Simulation summary

rev-vdW-DF2 predicts that the Ta_Mo-V_Te defect pair in a free-standing 2H-MoTe2 monolayer (remark: not checked against measurements) has a pairing energy (isolated defects minus complex) for neutral pair from neutral constituents of 0.14 eV.
r²SCAN+rVV10 predicts that the Mn_W-V_S defect pair in a free-standing 2H-WS2 monolayer (remark: not checked against measurements) has a pairing energy (isolated defects minus complex) for neutral pair from neutral constituents of 1.10 eV.
hybrid DFT (HSE06) gives Mo on W's site beside O on Se's site in free-standing monolayer 2H-WSe2 (remark: not checked against measurements) a pairing energy (isolated defects minus complex) for neutral pair from neutral constituents of -0.07 eV.
hybrid DFT (HSE06) gives the Sn_Mo-V_S defect pair in a free-standing 2H-MoS2 monolayer (remark: not checked against measurements) a pairing energy (isolated defects minus complex) for neutral pair from neutral constituents of 1.19 eV.